cubic VRe (space group Pm-3m, no. 221) by RPA@r²SCAN → formation energy -0.37 eV/atom
hexagonal NaAlPH (space group P63mc, no. 186) by DFT-LDA (remark: doubtful: it includes the strain energy of another functional's geometry) → formation energy -0.51 eV/atom
tetragonal Mg2SnSiN4 (space group I-42m, no. 121) by r2SCAN meta-GGA → formation energy -0.86 eV/atom
YRuAl (space group P-6m2) by HSE06 hybrid DFT (remark: doubtful: it includes the strain energy of another functional's geometry) → formation energy -0.52 eV/atom
ZnIn4P4S (space group R3m) by rev-vdW-DF2 → volume 25.3 Å³/atom
hexagonal Sr2CoAuP2 (space group P-6m2, no. 187) by HISS (remark: doubtful: the run may have ended in a false, metastable or unconverged electronic or spin state) → computed band gap 0.23 eV
orthorhombic IF3 (space group Cmc21, no. 36) by PET-MAD-S 1.6+D3(BJ) (machine-learned potential) (remark: doubtful: it relaxed to a cell whose proportions differ from the given one's by over 8%; without LO-TO splitting) → highest zone-center phonon 589 cm-1
monoclinic KNaGe2H6 (space group Pm, no. 6) by PET-MAD-S 1.6 (machine-learned potential) (remark: doubtful: it relaxed to a cell whose proportions differ from the given one's by over 8%) → transverse speed of sound in a polycrystal 1.437 km/s, elastic Debye temperature 186.2 K
tetragonal Cs2SeI4 (space group I4/mmm, no. 139) by DFT (PBEsol) → lowest optical phonon at the zone centre (negative if imaginary) 14.37 cm⁻¹, mean electronic relative permittivity 4.055, long-wavelength refractive index (mean over directions) 2.014
cubic ZrIrCuIn (space group F-43m, no. 216) by DFT-LDA → density of states within about 0.2 eV of the Fermi level 0.714 states/eV per atom, mean Fermi velocity 3.699 10⁵ m/s
Ca2ZnO3 (space group Pnma) by MACE-MPA-0+D3(BJ) (machine-learned potential) (remark: without LO-TO splitting) → highest zone-center phonon 549 cm-1
trigonal KLaGeF6 (space group P3, no. 143) by EV93 → computed smallest direct gap 4.278 eV
GaAl3P2As2 (space group R3m), on the lattice of GaAl3P2Sb2 by r²SCANh → computed band gap 1.75 eV
tetragonal YHfZn4 (space group P4/mmm, no. 123) by r2SCAN meta-GGA → formation energy -0.18 eV/atom
Zr2VRe (space group R-3m) by optB86b-vdW → density of states within about 0.4 eV of the Fermi level 0.946 states/eV per atom, largest spin moment on one atom 1.932 μB
rhombohedral Au3Ag2Sn (space group R32, no. 155) by PET-OMat-S (machine-learned potential) → elastic constant C44 24.31 GPa, Poisson's ratio (Hill average) 0.407, longitudinal speed of sound in a polycrystal 2.981 km/s, transverse speed of sound in a polycrystal 1.178 km/s, elastic Debye temperature 149.4 K